DFT results

| compound | system | method | result |
|---|---|---|---|
| Pca2₁ Hf₀.₅Zr₀.₅O₂ with 3.12% Sr on cation sites, compensated by vacancies on 1.56% of O sites | clamped to the polar phase's (001) plane at +2% biaxial strain, in its own lowest orientation, one quasi-random Zr16Hf15SrO63 cell | r2SCAN+rVV10 | O effective coordination number 3.3; average bond length of O 2.144 angstrom |
| Pca2₁ Hf₀.₅Zr₀.₅O₂ with 3.12% Ba on cation sites, compensated by vacancies on 1.56% of O sites | clamped to the polar phase's (111) plane at -3% biaxial strain, in its own lowest orientation, one quasi-random Zr16Hf15BaO63 cell | r2SCAN+rVV10 | O effective coordination number 3.3; average bond length of O 2.115 angstrom |
| zinc blende Al0.75Sc0.25N with C on 2.08% of the anion sites and O on 2.08% of the anion sites | stress-free, one quasi-random Al36Sc12CN46O cell | r2SCAN+rVV10 | O effective coordination number 3.6; average bond length of O 1.957 angstrom; C effective coordination number 4.0; average bond length of C 1.943 angstrom |
| polar orthorhombic ZrO₂ (space group Pca2_1) with 6.25% of the cations replaced by Zn and 6.25% by Mo | stress-free, one quasi-random Zr28Zn2Mo2O64 cell | r2SCAN+rVV10 | O effective coordination number 3.2; average bond length of O 2.117 angstrom |
| antipolar orthorhombic (Pbca) Hf0.5Zr0.5O2 with Be on 3.12% of the cation sites and compensating vacancies on 1.56% of the O sites | clamped to the polar phase's (001) plane at 0% biaxial strain, in its own lowest orientation, one quasi-random Zr16Hf15BeO63 cell | r2SCAN+rVV10 | O effective coordination number 3.3; average bond length of O 2.105 angstrom |
| Pca2₁ Hf₀.₅Zr₀.₅O₂ with 6.25% Ba on cation sites, compensated by vacancies on 3.12% of O sites | clamped to the polar phase's (111) plane at 0% biaxial strain, in its own lowest orientation, one quasi-random Hf15Zr15Ba2O62 cell | r2SCAN+rVV10 | O effective coordination number 3.2; average bond length of O 2.132 angstrom |
| antipolar orthorhombic Pbca HfO₂ with cation fractions of 6.25% calcium and 12.5% tantalum | stress-free, one quasi-random Hf26Ta4Ca2O64 cell | r2SCAN+rVV10 | O effective coordination number 3.3; average bond length of O 2.120 angstrom |